{"formula": "aqueous [As(HPO4)(OH)2]⁻", "case": "trigonal pyramidal, singlet, ligand bound by 1 phosphoryl O, protonated at phosphoryl O; ligand, in any protonation state: phosphate", "xc": "ωB97M-V/SMD//B3LYP-D4 with no outer waters", "Wiberg bond order from As to the ligand's phosphoryl O": 0.71, "lowest Wiberg bond order from As to hydroxide": 0.76, "highest Wiberg bond order from As to hydroxide": 0.86}